Simulation summary

| Crystal | Space group | System | Functional | Remark | Result |
|---|---|---|---|---|---|
| β-Si3N4(0001) with 6.0 NH2 and 6.0 NH per nm², following addition of 5.3 HCl per nm² | - | one impact of a neutral 50 eV Ar atom, normal incidence, aimed 0.1 Å from the highest Si atom, on a line passing 1.22 Å from an H 4.1 Å above the top and 0.33 Å from an H 3.1 Å above the top, slab at 0 K | r2SCAN meta-GGA | not checked against measurements; a longer run might end differently; one trajectory, not a mean | lasting energy change (of the relaxed slab holding the Ar and whatever left it, at rest, over the untouched slab and the free projectile) 1.01 eV |
| bare p(2x2) Si(100) slab with buckled Si–Si dimers | - | band of the Hf-N stretch of N bonded to two C and Hf (mixed with the symmetric Hf-C stretch of CH bonded to two C and Hf; the lower in wavenumber of 2 such; one mode per cell) at the reacting site after the step HfCp(NMe2)3 → Hf(C5H5)(NMe2)2* + NMe2*, supercell cross-section 1.2 nm² | DFT (PBEsol) | the product may have lower forms | harmonic wavenumber 295 cm-1 |
| a 4-atom Sb cluster on Pt(111) | - | lowest flat-lying form | r2SCAN+rVV10 | the program warned about an electronic state | shortest Sb-Sb distance within the cluster 3.42 Å; shortest distance to a surface Pt atom 2.53 Å; net Bader charge on the cluster 2.74 e; net Hirshfeld spin moment on the cluster 0.0 μB; adhesion energy against the free cluster frozen in this shape (positive if bound) 15.93 eV |
| SiO2/4H-SiC structure (polar faces) after nitridation | - | Si atom (bonded to 1 H at 1.48 Å and 3 C at 1.87 to 1.90 Å; bonded to the added H; 0.7 Å into the 4H-SiC from the interface at the Si face (0001) of 4H-SiC) at an O vacancy with added 2 H (charge 0; 1.3 Å into the amorphous SiO2 from the interface at the Si face (0001) of 4H-SiC) in a stack | HSE06 ΔSCF | atoms' shifts narrowly missed their lab check; one small model of the interface; the frozen core made Si's shifts 12% too large in test molecules | core-level Si 2p binding-energy shift (relative to the same atom without the defect) -0.60 eV |
| reaction Al(CH3CH(CH2)CH3)3* → Al(CH3CH(CH2)CH3)2* + CH3CH(CH2)CH3* on Al/Ni-terminated NiAl(110) precovered with 1.2 iPr-dad per nm² | - | 1.64 nm² cell, iPr-dad: 1,4-diisopropyl-1,4-diazabutadiene | harmonic transition-state theory on r2SCAN+rVV10//rev-vdW-DF2 | the same calculation in rev-vdW-DF2 missed its lab check on clean surfaces' barriers; may be too fast, as any rise to the separated fragments isn't counted | log10 of the forward rate constant in s⁻¹ (200 °C) 8.9; log10 of the forward rate constant in s⁻¹ (300 °C) 9.2; log10 of the forward rate constant in s⁻¹ (400 °C) 9.4 |
| Fd-3m diamond doped to a level of 2.8×10²¹/cm³ by replacing 1.56% of its C with In | - | periodic dopants in the neutral charge state, lattice vectors of the r2SCAN-relaxed undoped host, spin-orbit effects omitted | r2SCAN meta-GGA | not checked against measurements; the valence band edge is ill-defined | calculated mean energy of the majority-spin In p level in the gap (above the valence band edge) 0.24 eV; calculated bottom of the majority-spin In p level in the gap (above the valence band edge) -0.05 eV; calculated top of the majority-spin In p level in the gap (above the valence band edge) 0.65 eV; filling of the majority-spin In p level in the gap 100 %; share on In of the majority-spin In p level in the gap 27 % |
| Ge(111) with a monolayer of H (one on each outermost Ge atom) | - | etch step (*Ge)GeH3 → *GeH + GeH2(g) (GeH2 leaving; once the site has reacted with 2 H2), supercell cross-section 1.25 nm² | HSE06-D3(BJ)//r2SCAN+rVV10 with a ωB97M-V cluster correction | r2SCAN+rVV10 missed its lab check on desorption; may include the relief of strain in an etched pit | reaction energy (to the separated products) 1.78 eV |
| thermal ALD of MoSi2 on Si-terminated hexagonal MoSi2(10-11) from MoOCl4, then SiCl4, then H2 | - | doses: 10 Pa for 2 s then 100 Pa for 10 s then 100 Pa for 10 s, with 5 s purges | a mean-field microkinetic model on RPBE//rev-vdW-DF2 (worse than guessing on published processes) | this model missed its lab check; some by-products' volatility is assumed; saturation is unsure, as dense layers rebuild the surface; no growth of MoSi2, with solid MoCl2 favoured; that may be false, as this functional puts deposition too far uphill | net Mo growth per cycle (100 °C) -0.040 atoms/nm²; net Si growth per cycle (100 °C) -0.080 atoms/nm² |
| SiH2I2* on TaSi2(10-12) (Si-terminated) with 6.5 I per nm² pre-adsorbed | - | cell cross-section 1.53 nm^2 | RPBE//rev-vdW-DF2 | the same calculation in rev-vdW-DF2 missed its lab check on clean surfaces; the surface itself rearranges; an adsorbed state may be short-lived; it may split as it lands; the search may have missed a lower arrangement of the layer; it binds differently on the clean surface | change in adsorption energy from the clean surface (positive if weaker) 0.11 eV |
| amorphous InGaZnO4 generated with a cooling rate of 3 K/ps | - | Ga atom (bonded to 5 O; 3.73 Å from the defect) at interstitial H (charge +1; as a hydroxyl; nearest metals In at 2.6 Å, In at 2.6 Å, In at 2.6 Å, Zn at 2.7 Å and Zn at 3.0 Å) | HSE06 on r2SCAN geometries | such values missed their lab check; a learned potential made the glass | quadrupole coupling C_Q of ⁷¹Ga -6.6 MHz |
| wurtzite aluminum nitride | P63mc | Mn-for-Al substitution, charge +1, spin 3/2, about Cs symmetry, nucleus: Mn with 4 N at 1.87 to 1.90 Å, part of the defect and with the most spin | r2SCAN on HSE06 geometries | not checked against measurements | quadrupole coupling eQVzz/h of ⁵⁵Mn 68.9 MHz |
| osmium monosilicide | Pm-3m | free-standing (100) nanofilm (thickness 0.44 nm), 3 atomic planes, both outermost planes Si, [010] transport at 300 K | PBEsol on rescaled r2SCAN geometries | not checked against measurements | ballistic conductance per width 4.66 G₀/nm; ballistic conductance per cross-sectional area 0.820 ×10¹⁵ S/m²; ratio to the bulk's ballistic conductance per area 1.84; ratio to the bulk's conductivity (at the same constant relaxation time) 0.977 |